Calculated properties

According to a mean-field microkinetic model on optB88-vdW//rev-vdW-DF2 (worse than guessing on published processes), thermal ALD of NiSi on Ni/Si-terminated NiSi(010) (axes b < a < c) from Ni(iPr-amd)2, then SiH2I2 (doses: 10 Pa for 2 s then 100 Pa for 10 s, with 5 s purges, iPr-amd: N,N'-diisopropylacetamidinate) (remark: this model missed its lab check; growth from the precursor alone may be false; the precursor already loosens a ligand as it lands; the model has no sink for the precursor's carbon, so any that stays limits growth; some by-products' volatility is assumed; saturation is unsure, as dense layers rebuild the surface; no growth of NiSi, with solid Si3N4 favoured; that may be false, as this functional puts deposition too far uphill) has a net per-cycle Ni growth at 100 °C of 0.00 atoms/nm², a net per-cycle Si growth at 100 °C of 0.00 atoms/nm², a net per-cycle Ni growth at 300 °C of 0.00 atoms/nm², a net per-cycle Si growth at 300 °C of 0.0072 atoms/nm², a net per-cycle Ni growth at 400 °C of 0.00 atoms/nm² and a net per-cycle Si growth at 400 °C of 0.00 atoms/nm².